Simulation summary

BEEF-vdW on rescaled rev-vdW-DF2 geometries gives subsurface N_i at the Si/Ti-terminated C54-TiSi₂(131) surface (axes a < b < c, the most weakly bound atom of an adsorbed layer of 9.5 N atoms/nm² (7 per cell), with the others left on the surface, most stable site up to 2.15 Å deep) (remark: the same calculation in rev-vdW-DF2 missed its lab check on pure metals; the layer reconstructs the surface, and other reconstructions may be lower) an energy with respect to surface-adsorbed N of -0.25 eV.

RPBE on rescaled rev-vdW-DF2 geometries predicts that Si-terminated hexagonal MoSi₂(101̄1) slab with N in a subsurface interstitial position (weakest-bound of 4 N_ads per cell (5.6 nm⁻²) taken to its lowest-energy site with depth between 2.15 and 4.3 Å, the rest remaining N_ads) (remark: the same calculation in rev-vdW-DF2 missed its lab check on pure metals; the layer reconstructs the surface, and other reconstructions may be lower; reference state: metastable, as a structure with another adatom moved lies lower) has an energy with respect to surface-adsorbed N of 2.25 eV.

rev-vdW-DF2 predicts that interstitial N in the subsurface of Co/Si-terminated CoSi(100) (1.3 N nm⁻², minimum-energy site for 2.15 Å ≤ depth ≤ 4.3 Å) (remark: this method missed its lab check on pure metals) has an energy with respect to surface-adsorbed N of 2.20 eV.